Calculated properties

| formula | space group | system | theory | remark | result |
|---|---|---|---|---|---|
| gas-phase reaction Ti(vinyl)(OMe)3 → Ti(OMe)3 + vinyl | - | - | r2SCAN-D4//PBE0-D3(BJ) | not checked against measurements | bond dissociation enthalpy at 298 K 272.0 kJ/mol |
| aqueous oxidation of the Si-Si bond of Si(GeH3)(SiH3)(OH)-SiH3 (a cluster model of SiGe) by peracetic acid | - | microsolvated by 3 additional H2O, c(etchant) = 1 mol/L, oxidation in multiple steps | ωB97M-V/SMD//B3LYP-D4 | this method missed its lab check | Gibbs energy barrier at 25 °C (largest rise from the reactants or any minimum reached first) 92.4 kJ/mol; log10 of the Eyring rate per bond in s⁻¹ (25 °C, 1 mol/L of etchant) -3.4; log10 of the second-order Eyring rate constant per bond in L mol⁻¹ s⁻¹ (25 °C, dilute limit) -3.4 |
| aqueous cleavage of the Si-N bond of Si(NH2)3-NHSiH3 (a cluster model of silicon nitride) by water (helped by acetic acid) | - | 3 additional explicit water molecules, 1 M etchant, associative mechanism | r2SCAN-D4/SMD//B3LYP-D4 | this method missed its lab check | Gibbs energy of the fourth transition state relative to the separated reactants (Si-N breaks, 25 °C) -13.5 kJ/mol; Gibbs energy of the product complex relative to the separated reactants (25 °C) -110.4 kJ/mol |
| gaseous TiCl2(OtBu) | - | name: (tert-butoxo)dichlorotitanium | ωB97X-D3(BJ) | - | Hirshfeld charge on the Ti atom 0.51 e; Hirshfeld charge on each Cl atom -0.22 e; Hirshfeld charge on the tert-butoxo ligand -0.06 e; Hirshfeld spin population on the Ti atom 0.99; Hirshfeld spin population on each Cl atom 0.01; Hirshfeld spin population on the tert-butoxo ligand 0.00 |
| α-Ti | P6₃/mmc, hexagonal | diffusion of Ti-site W via Ti vacancies, path: the lowest for long-range travel within one plane | RPBE | - | migration barrier 0.58 eV |
| the gas-phase dissociative electron attachment e⁻ + BCl3(NH3) → BCl3⁻ + NH3 | - | - | PBE0-D3(BJ)//ωB97X-D3(BJ) | not checked against measurements | thermochemical threshold energy at 0 K 0.45 eV |
| V_O near the a-HfO₂/a-InGa₃Zn₂O₈ interface | - | 0.9 Å into the amorphous HfO2 from interface 2, total charge +1, reaction: H in the O vacancy → the vacancy + H on a nearby anion | r2SCAN + harmonic transition-state theory | one path at one site in one model; only H's modes are counted; no tunnelling; not checked against measurements | kinetic isotope effect on the forward rate, hydrogen over deuterium (at 125 °C) 1.7; kinetic isotope effect on the forward rate, hydrogen over deuterium (at 400 °C) 1.5 |
| iPrOH adsorbed on bare θ-TaN(0001), ending in Ta | - | coverage 1.12 per nm², reacted: split into C3H7O (on Ta) and H (on Ta), 1 O-H bond opened | rev-vdW-DF2 | the same calculation in r2SCAN+rVV10 missed its lab check; the surface is metastable, as it has a lower form; other products may be lower | reactive adsorption energy from the gas (negative if exothermic) -4.20 eV |
| amorphous-state HfF₄ | - | reaction Hf* + 4 F* + SiH4(g) → Hf vacancy + HfHF3(g) + SiH3F(g) at a top Hf atom (originally bonded to 6 F), surface area of 1.39 nm² per cell | HSE06-D3(BJ)//r2SCAN+rVV10 | r2SCAN+rVV10 missed its lab check on which materials etch; one site of one small amorphous model | overall reaction energy per atom removed 3.68 eV |
| P at the Σ3(111)[11̄0] coherent twin boundary in fcc Rh | - | on Rh sites, solute coverage 5.33 atoms/nm² | PBEsol + Landauer transport | the same calculation in r2SCAN missed its lab check on pure metals' clean boundaries; may not be converged | specific resistance added to the clean boundary's 0.255 fΩ m²; specific resistance 0.333 fΩ m²; mean electron reflection probability 42.4 %; Landauer conductance per area 1.272 ×10¹⁵ S/m² |
| wurtzite ZnO alloyed with Sr at 4.17% of the cation sites | - | zero stress, one Zn₄₆Sr₂O₄₈ special quasirandom structure (SQS) | r2SCAN+rVV10 | - | mean Born effective charge of Zn (perpendicular to c) 2.08 e; mean Born effective charge of Zn (along c) 2.13 e; mean Born effective charge of Sr (perpendicular to c) 2.41 e; mean Born effective charge of Sr (along c) 2.48 e; mean Born effective charge of O (perpendicular to c) -2.09 e; mean Born effective charge of O (along c) -2.14 e |
| SiH2(NEt2)2 adsorbed on bare AlN(10-10) | - | 0.59 intact molecules per nm² | r2SCAN+rVV10 | partly dissociated, with a bond stretched by over 18% | shortest bond from adsorbate N to surface Al 1.91 Å; shortest bond from adsorbate Si to surface N 1.75 Å; largest change in Si-N bond length on adsorption 0.436 Å; largest change in C-N bond length on adsorption 0.051 Å; largest change in C-H bond length on adsorption 0.015 Å |